ωB97M-V without VV10//ωB97X-D3(BJ) predicts that gaseous YCl2(NMe2) (name: dichloro(dimethylamido)yttrium) has a dipole moment of 2.85 D.
hybrid DFT (HSE06) predicts that the Sc_{Si}–O_{i} center in 4H-SiC (4H polytype, charge +1, spin 1, on the quasi-cubic site of Si, about C1 symmetry, nucleus: C with 3 Si at 1.82 to 1.85 Å and 1 Sc at 2.08 Å, 3.58 Å from the atom with the most spin) (remark: the ground state is unsure) has an isotropic ¹³C hyperfine coupling a of 4.13 MHz, an axial ¹³C hyperfine coupling b (A∥ = a + 2b) of 5.50 MHz, a net spin on the atom (in its Voronoi cell) of 0.104 electrons, a net s spin on the atom (in its PAW sphere) of 0.003 electrons and a net p spin on the atom (in its PAW sphere) of 0.060 electrons.
LAK with a full core hole on r2SCAN geometries predicts that an O atom (neighbours Ga at 1.84 Å (which has 4 O), Ga at 1.92 Å (5 O), Ga at 1.97 Å (5 O)) in Ga-Zn-O in the amorphous phase (Ga:Zn at. ratio 5:1) (defect-free melt-quenched model 3, after rearrangement to a lower-energy configuration, 1 eV broadening, energies calibrated against the measured peak of ZnO) (remark: not checked against measurements; a learned potential made the glass) has a peak cross-section of the O K-edge absorption (the only peak) of 1.32 Mb.
DFT-LDA predicts that rutile TiO2 with 2 Y for Ti and 1 Mo for Ti in 16 formula units (lowest arrangement found, stress-free, space group P1, the ideal rutile cell's axes a ≤ b, single domain at 0 K and fixed strain) (remark: the same calculation in r2SCAN+rVV10 missed its lab check; the rutile cell is partly reconstructed; the rutile cell can't hold a distortion that may lower it; the cell is polar, so this may be a frozen ferroelectric's response; undoped rutile TiO2 comes out much too soft) has a mean static permittivity of 152, a static permittivity along a of 115, a static permittivity along b of 119 and a static permittivity along c of 221.
DFT (r2SCAN) predicts that an O atom (bonded to 1 Ga and 2 Zn; 3.19 Å from the defect) at an O vacancy holding two H (charge +2; as one H on metal and a hydroxyl; the missing O was bonded to 1 Ga and 3 Zn; nearest metals Ga at 1.7 Å, Zn at 2.3 Å, Zn at 2.8 Å, Zn at 3.0 Å and Zn at 3.4 Å) in Ga-Zn-O in the amorphous phase (Ga:Zn at. ratio 1:2) (remark: such values missed their lab check; a learned potential made the glass) has a quadrupole coupling C_Q of ¹⁷O of 4.61 MHz and a field-gradient asymmetry η of 0.83.
PBE0-D3(BJ)/SMD//B3LYP-D4 with no outer waters predicts that the aqueous conversion of [Ag(C2HO4)(H2O)2] (distorted T-shaped, singlet, ligand bound by 1 carboxyl O, protonated at carboxyl O) to [Ag(C2HO4)(H2O)] (T-shaped, singlet, ligand bound by 2 carboxyl O, protonated at carboxyl O) (balanced by liquid water; ligand, in any protonation state: oxalate) (remark: not checked against measurements) has a standard Gibbs energy change at 25 °C of -3.2 kJ/mol.
r2SCAN ΔSCF on r2SCAN+rVV10 geometries predicts that a C atom (in C3MnO3; bonded to O and Mn; one of 3 alike) of the adsorbed product of the step O-H* + Mn(MeCp)(CO)3 → O-Mn(CO)3* + MeCpH on α-cristobalite SiO2(101) with 4.9 single silanols per nm² (coverage 0.61 per nm²) (remark: not checked against measurements; the product may have lower forms; less sure, as electrons probably drifted into a level that the hole pulls down) has a core-level C 1s binding-energy shift (relative to C bonded to O and Mn in gaseous Mn(MeCp)(CO)3) of 0.24 eV and a final-state (screening) part of the C 1s shift (relative to C bonded to O and Mn in gaseous Mn(MeCp)(CO)3) of -0.44 eV.
r2SCAN with a full core hole gives an O atom (neighbours Ga at 1.90 Å (which has 4 O), Zn at 1.94 Å (4 O), Ga at 2.06 Å (5 O), In at 2.41 Å (5 O)) in amorphous mixed oxide of indium, gallium and zinc in the atomic proportions 1:1:2 (quenched sample no. 8, free of defects, convolved with a 1 eV broadening function, energies calibrated on the observed peak of ZnO) (remark: such values missed their lab check; a learned potential made the glass) an onset of the O K-edge absorption (where the cross-section reaches 0.25 Mb) of 532.44 eV, a centroid of the O K-edge absorption (over 528 to 548 eV) of 538.41 eV, a peak energy of the O K-edge absorption (1st of 3 peaks) of 535.5 eV, a peak energy of the O K-edge absorption (2nd of 3 peaks) of 538.0 eV and a peak energy of the O K-edge absorption (3rd of 3 peaks) of 545.4 eV.
r2SCAN with HSE06 band edges predicts that Pd on Y's site in YAl3N4 [Cm] (an ordered alloy) (remark: a charge may not be stable) has a lowest stable charge of -3 e.
PBEsol on r2SCAN geometries gives zinc interstitial in amorphous SiBCN with 8% hydrogen (in charge state +2, EF = (E_VBM + E_CBM)/2, averaged over the most favourable site per cell) (remark: not checked against measurements; the glass is a bond-switching model; charge or spin leaves the guest in some cells; the guest binds to a flaw of the glass in some cells; the glass settled further in some cells; this method may prefer other sites) a solution energy (against bulk Zn) of 1.09 eV and a solution energy (against a free Zn atom) of -0.50 eV.
HSE06 ΔSCF on r2SCAN geometries gives an O atom (of a hydroxyl; neighbours Zn at 2.03 Å (which has 4 O), In at 2.17 Å (6 O), In at 2.40 Å (6 O); H at 1.000 Å; 1.0 Å from the defect) at two interstitial H from a split H2 (charge 0; as one H on metal and a hydroxyl; the metals nearest to either H are Zn at 1.6 Å, Zn at 2.4 Å, In at 2.5 Å, Zn at 2.6 Å and In at 2.7 Å) in In-Zn-O in the amorphous phase (In:Zn at. ratio 2:1) (remark: a learned potential made the glass) a core-level O 1s binding-energy shift (relative to its element's mean in the defect-free film) of 1.72 eV.
r2SCAN+rVV10 gives an unsupported (111) nanosheet comprising 6 cationic layers of orthorhombic Pca21-ZrO2 (polar axis c, with 1 × (OH⁻ added on the positive face and H⁺ added on the negative face), doped with 1 La for Zr and 1 interstitial H per 46 Å² cell, dopants in the outermost cation layer at the polarization's positive face) (remark: this method missed its lab check) a segregation energy from the film's middle (negative if favorable) of -2.397 eV per La.
DD-RSH-CAM predicts that the point defect Cr_{i} in monoclinic As2Se3 [P21/c] has a distance from the Cr atom to its nearest neighbour, Se (charge +2) of 2.62 Å and a distance from the Cr atom to its nearest neighbour, Se (charge +1) of 2.68 Å.
LAK on r2SCAN geometries predicts that an O atom (bonded to 3 Ga; 3.52 Å from the defect) at an O vacancy (charge 0; the missing O was bonded to 1 In and 2 Ga; nearest metals In at 1.8 Å, Ga at 1.8 Å, Ga at 3.0 Å, Ga at 3.1 Å and Ga at 3.5 Å) in In-Ga-O in the amorphous phase (In:Ga at. ratio 1:5) (remark: such values missed their lab check; a learned potential made the glass) has a quadrupole coupling C_Q of ¹⁷O of 5.60 MHz.
harmonic transition-state theory on rev-vdW-DF2 gives the dissociation of adsorbed CH3Br into adsorbed CH3 and Br on Mo/Si-terminated tetragonal MoSi2(110) (remark: this method missed its lab check on barriers) a log10 of the forward rate constant in s⁻¹ (200 °C) of 5.3, a log10 of the forward rate constant in s⁻¹ (300 °C) of 6.6, a log10 of the forward rate constant in s⁻¹ (400 °C) of 7.6, a log10 of the backward rate constant in s⁻¹ (300 °C, per site at unit coverages) of -2.8 and a log10 of the reaction probability per collision from the gas (300 °C) of -1.6.
RPBE//rev-vdW-DF2 predicts that *HCOOH → *COOH + *H on CH2CHCH2*-precovered Ir(211), 1.8 CH2CHCH2* nm⁻² (A = 1.09 nm²) (remark: not checked against measurements) has a reaction energy (each species adsorbed separately) of -1.00 eV.
DFT (r2SCAN) gives the Ta_{Zr}–Y_{Zr} center in monoclinic ZrO2 (in the q = 0 charge state) (remark: such values missed their lab check) an initial-state O 1s binding-energy shift from the perfect crystal (one atom 3.0 Å from the defect's centre, the lower in value of 2 sorts there) of -0.13 eV, an initial-state O 1s binding-energy shift from the perfect crystal (one atom 3.0 Å from the defect's centre, the higher in value of 2 sorts there) of 0.23 eV, an initial-state O 1s binding-energy shift from the perfect crystal (one atom 3.4 Å from the defect's centre) of -0.28 eV, an initial-state O 1s binding-energy shift from the perfect crystal (one atom 3.8 Å from the defect's centre, the lower in value of 2 sorts there) of -0.23 eV, an initial-state O 1s binding-energy shift from the perfect crystal (one atom 3.8 Å from the defect's centre, the higher in value of 2 sorts there) of 0.17 eV and an initial-state O 1s binding-energy shift from the perfect crystal (one atom 4.0 Å from the defect's centre) of 0.28 eV.
rev-vdW-DF2 gives an ordered monolayer of the amine C10H6F17N (R-NH2 → RNH2*, R = 1H,1H,2H,2H-perfluorodecyl) on clean tantalum (110) surface (molecular coverage 3.26 nm⁻², 1 per periodic cell) (remark: this kind of calculation missed its lab check; such changes were mostly too negative) a change in work function on coating of -1.25 eV.
hybrid DFT (HSE06) predicts that the Si_{Hf}–v_{O} center in ferroelectric orthorhombic HfO2 (charge -3, spin 1/2, on the O site with 3 Hf at a mean 2.10 Å, about C1 symmetry, nucleus: O with 3 Hf at 2.04 to 2.10 Å, 2.89 Å from the atom with the most spin) (remark: the electron may be partly the host's own) has a principal ¹⁷O hyperfine value (smallest in size) of -3.03 MHz, a principal ¹⁷O hyperfine value (middle in size) of -3.37 MHz, a principal ¹⁷O hyperfine value (largest in size) of -14.8 MHz and a core-polarization part of the isotropic ¹⁷O hyperfine coupling of 2.49 MHz.
DFT (r2SCAN) gives a vacancy of Ge next to interstitial O in zinc-blende SiGe [F-43m] (an ordered alloy, charge 0, C2v symmetry, atom: the defect's O, with 2 Si as neighbours) a single-atom (Einstein) wavenumber (stiffest axis, with all other atoms held) of 755 cm-1, a single-atom (Einstein) wavenumber (middle axis, with all other atoms held) of 287 cm-1 and a single-atom (Einstein) wavenumber (softest axis, with all other atoms held) of 213 cm-1.
harmonic transition-state theory on RPBE//rev-vdW-DF2 gives CH3CHCH2* → CH2CHCH2* + H* on Rh(100) a log10 of the forward rate constant in s⁻¹ (200 °C) of 10.2, a log10 of the forward rate constant in s⁻¹ (300 °C) of 10.6, a log10 of the forward rate constant in s⁻¹ (400 °C) of 10.9, a log10 of the backward rate constant in s⁻¹ (300 °C, per site at unit coverages) of 7.8 and a log10 of the reaction probability per collision from the gas (300 °C) of -3.0.
r2SCAN molecular dynamics gives one impact of a neutral 25 eV Kr atom on F/Si(100) at a coverage of 13.5 atoms/nm² (starting from the clean p(2×2) buckled-dimer surface) (normal incidence, aimed 0.1 Å from the highest Si atom, on a line passing 1.30 Å from F 0.8 Å above the top and 1.50 Å from F 0.6 Å above the top, slab at 0 K, depth measured below the host's highest atom, negative above it) (remark: the slab is thin for this impact; one trajectory, not a mean) a depth of the projectile (at 1.3 fs) of -3.88 Å, a depth of the projectile (at 9.8 fs) of -3.23 Å, a depth of the projectile (at 18.5 fs) of -2.58 Å, a depth of the projectile (at 27.9 fs) of -1.94 Å, a depth of the projectile (at 34.7 fs) of -1.58 Å and a depth of the projectile (at 46 fs) of -1.27 Å.
r2SCAN+rVV10//rev-vdW-DF2 predicts that the reaction CH2CHCHCH* → CHCHCHCH* + H* on Al-terminated Ni2Al3(10-11) (remark: the same calculation in rev-vdW-DF2 missed its lab check) has an activation barrier from the adsorbed reactant of 1.52 eV.
rev-vdW-DF2 predicts that single In adatom on a freestanding 1T-ZrS2 monolayer has a most stable charge with Fermi level in mid gap of 1 e.